{"formula": "tin sesquiselenide", "sg": "No. 166", "xc": "rev-vdW-DF2", "E_f [eV/atom]": -0.39}
{"formula": "MgB2C3", "sg": "No. 15", "xc": "r2SCAN", "E_f [eV/atom]": -0.15}
{"formula": "VSbO4Se", "sg": "No. 4", "xc": "r2SCAN+U+rVV10", "E_f [eV/atom]": -1.61}
{"formula": "strontium tin sulfide Sr3Sn2S7", "sg": "No. 55", "xc": "r2SCAN+rVV10", "E_f [eV/atom]": -1.52}
{"formula": "Fe8Ni", "sg": "P63/mmc", "xc": "r2SCAN", "E_f [eV/atom]": 0.05}
{"formula": "Ti2GeWN6", "sg": "No. 7", "xc": "r2SCAN", "E_f [eV/atom]": -0.96}
{"formula": "Hf-In-Ga compound HfInGa2", "sg": "No. 63", "xc": "r2SCAN", "E_f [eV/atom]": -0.33}
{"formula": "MnRh3Sb4", "sg": "Pmc21", "xc": "r2SCAN+rVV10", "E_f [eV/atom]": -0.44}
{"formula": "Cr2Te3", "sg": "P-31c", "xc": "r2SCAN", "E_f [eV/atom]": -0.46}
{"formula": "nickel iron hafnium oxide NiFeHfO5", "sg": "No. 14", "xc": "r2SCAN+U+rVV10", "E_f [eV/atom]": -2.25}
{"formula": "barium yttrium telluride BaY2Te4", "sg": "No. 62", "xc": "r2SCAN", "E_f [eV/atom]": -1.85}
{"formula": "barium lanthanum niobium oxide BaLaNbO5", "sg": "No. 1", "xc": "r2SCAN", "E_f [eV/atom]": -3.30}
{"formula": "CuZn2O3", "sg": "P-4m2", "xc": "r2SCAN", "E_f [eV/atom]": -1.31}
{"formula": "Nb-W-Mn compound NbWMn6", "sg": "No. 67", "xc": "r2SCAN", "E_f [eV/atom]": 0.03}
{"formula": "indium bismuth selenide In5BiSe", "sg": "No. 191", "xc": "r2SCAN+rVV10", "E_f [eV/atom]": 0.02}
{"formula": "ordered Sc0.2In0.8N", "sg": "No. 36", "xc": "r2SCAN", "E_f [eV/atom]": -0.46}
{"formula": "Pt8ReO4(PO4)(SO4)6", "sg": "No. 3", "xc": "r2SCAN", "E_f [eV/atom]": -1.07}
{"formula": "strontium gallium sulfide SrGaS3", "sg": "No. 2", "xc": "r2SCAN", "E_f [eV/atom]": -1.37}
{"formula": "SrNi2C2", "sg": "Cmmm", "xc": "r2SCAN", "E_f [eV/atom]": 0.02}
{"formula": "nickel ruthenium tantalum telluride Ni4RuTa3Te4", "sg": "No. 10", "xc": "r2SCAN+rVV10", "E_f [eV/atom]": -0.35}
{"formula": "copper tin arsenide CuSn3As5", "sg": "No. 11", "xc": "r2SCAN+rVV10", "E_f [eV/atom]": -0.04}
{"formula": "barium nickel titanium oxide BaNi2TiO6", "sg": "No. 36", "xc": "r2SCAN+U", "E_f [eV/atom]": -2.13}
{"formula": "lithium silver vanadium oxide LiAg2VO4", "sg": "No. 2", "xc": "r2SCAN", "E_f [eV/atom]": -1.68}
{"formula": "LaNi2O3(NO2)", "sg": "No. 4", "xc": "r2SCAN+U", "E_f [eV/atom]": -1.65}